Computed values

Task: estimate the DFT-r2SCAN result for CaHfAsP (R3m).
Answer: theoretical Eg (with SOC) 0.00 eV

Q: What does r²SCAN+rVV10 give for PtCuRbSe₃ (No. 11)?
A: The theoretical Eg (with SOC) is 0.00 eV.

Q: What does DFT-r2SCAN give for PtSr₃P₄ (No. 71)?
A: The theoretical Eg (with SOC) is 0.00 eV.

Q: What does DFT-HSE06 give for Pd₃Ag₂Te₈ (No. 12)?
A: The theoretical Eg (with SOC) is 0.00 eV.

Task: estimate the DFT-HSE06 result for MoBiS (No. 12).
Answer: theoretical Eg (with SOC) 0.00 eV

Q: What does r²SCAN+rVV10 give for Ga₂GeTe₄ (No. 121)?
A: The theoretical Eg (with SOC) is 0.00 eV.

Q: What does r²SCAN+rVV10 give for PaPdCsTe₃ (No. 11)?
A: The theoretical Eg (with SOC) is 0.00 eV.

Q: What does DFT-r2SCAN give for PdNi₃Ti₂HfAs₄ (No. 6)?
A: The theoretical Eg (with SOC) is 0.00 eV.

Q: What does DFT-r2SCAN give for Ga₈Au₃Sr₃ (No. 12)?
A: The theoretical Eg (with SOC) is 0.00 eV.

Task: estimate the DFT-r2SCAN result for BiY₆As₂P₃ (No. 12).
Answer: theoretical Eg (with SOC) 0.00 eV

Task: estimate the DFT-r2SCAN result for In₄Ir₄Gd₁₆O (No. 216).
Answer: theoretical Eg (with SOC) 0.00 eV

Q: What does DFT-r2SCAN give for CaCoIrP2 (I-4m2)?
A: The theoretical Eg (with SOC) is 0.00 eV.